## ordered Hf0.5Ti0.5O2 (Pmmm, #47), uniaxially strained by -0.75% along [010]
rSCAN results
remark: doubtful
average electron effective mass: 0.94 m_0

## WCr22C6 (Fm-3m)
GGA-PBE results
E_f: -0.04 eV/atom